RhCu5 (P2/m) by DFT (r2SCAN) -> polycrystalline P-wave velocity 5.138 km s⁻¹, transverse elastic wave velocity in the polycrystal 2.476 km s⁻¹, θD from the mean sound velocity 362.5 K